According to DFT (PBEsol), ScZrN2 (P4/mmm, no. 123) (-1.5% uniaxial strain parallel to [110]) has a cell volume per atom of 11.3 Å³ per atom.
At the rev-vdW-DF2 level, Sr2Ag3In (Cm, no. 8) (at a pressure of 2 GPa) shows a cell volume per atom of 25.6 Å³ per atom.